r2SCAN predicts that the (10-11) YIr3Ga2 surface in P6/mmm has an adsorption energy of whole H2O in r2SCAN of -1.15 eV.
r²SCAN+rVV10 predicts that GaTeCl in Pnnm has a shear modulus of 15 GPa and a Young's modulus of 38 GPa.
r2SCAN gives the (112) BaAuSn3 surface in I4mm (remark: on the Sn side of (112), O next to Ba and Sn, H to Sn) an energy of H2O's fragments side by side in r2SCAN of -0.39 eV.
r2SCAN gives HfSnO4 in Cmmm a magnetic moment of 0.0 μB per atom.
r2SCAN gives PrCo12B6 in R-3m a bulk modulus of 212 GPa.
HSE06+D3 predicts that Bi2OSe2 in P4/nmm has a volume of 23 Å³ per atom.
r²SCAN+U predicts that SrCoP2O7 in P21/c (remark: the magnetic order is undecided) has a magnetic moment of 0.0 μB per atom.
r2SCAN gives FeSi-type OsSi in P213 a shear modulus of 88 GPa and a Young's modulus of 234 GPa.
r2SCAN predicts that the (01-12) surface of BiNi4O8 in R-3m has a surface energy of 0.6 J/m².
rev-vdW-DF2 predicts that PdTe2 in P-3m1 has a barrier to sliding of 16.42 meV/Å² and a barrier to sliding, at the harder gap if there are two of 16.42 meV/Å².
r2SCAN gives YMn2GeC in Cmcm a volume of 15 Å³ per atom.
r²SCAN+rVV10 predicts that ordered BeSe0.5S0.5 in P-4m2 has a calculated band gap of 2.9 eV.
r2SCAN gives CaAl4O7 in C2/c a calculated band gap of 4.8 eV.
HSE06 gives ordered Ba0.5Sr0.5La4Si3O13 in P3 a calculated least direct gap of 6.48 eV and a calculated band gap with spin-orbit coupling of 6.48 eV.
r²SCAN+rVV10 gives the (100) beta-InGaO3 surface a surface energy of 0.8 J/m².
r2SCAN gives the (311) TmIr2 surface in Fd-3m a surface energy of 2.2 J/m².